{"compound": "a free-standing (111) film of 3 cation layers cut from monoclinic (P21/c) HfO2", "system": "with 4 H2O taken up on each face per 49 Å² cell", "method": "HSE06 on r2SCAN+rVV10 geometries", "remark": "this method missed its lab check; sensitive to the arrangement of H; the k-mesh can miss a band edge", "ionisation energy I from bulk Ev (mean of top and bottom faces) [eV]": 7.00}
{"compound": "unsupported 6-cation-layer (010) slab cleaved from ferroelectric o-ZrO₂ (Pca21)", "system": "c as the polar axis, uptake of 3 H₂O per surface in a 27 Å² cell", "method": "r2SCAN+rVV10", "remark": "not checked against measurements; some molecules are loosely bound and turn easily; sensitive to the arrangement of H; the k-mesh can miss a band edge", "ionisation energy I (mean of top and bottom faces) [eV]": 6.42, "electron affinity χ (two-surface average) [eV]": 1.94, "computed electronic band gap (counting any surface states) [eV]": 4.5}
{"compound": "unsupported 4-cation-layer (011) slab cleaved from ferroelectric o-Hf₀.₅Zr₀.₅O₂ (Pca21)", "system": "polar axis: c, ordering: alternate Hf and Zr planes, adsorbates per 37 Å²: 1 OH⁻ on positive face, 1 H⁺ on negative face", "method": "one-shot HSE06 on r2SCAN+rVV10 orbitals and geometries", "remark": "not checked against measurements; sensitive to the arrangement of H; the k-mesh can miss a band edge", "ionization energy I at the face with positive polarization charge [eV]": 7.85, "ionization energy (IE) at the face with negative polarization charge [eV]": 6.72, "electron affinity E_vac − EC on the side with positive bound polarization charge [eV]": 2.49, "E_vac − E_CBM at the negative polar face [eV]": 1.36, "computed electronic band gap (counting any surface states) [eV]": 5.4}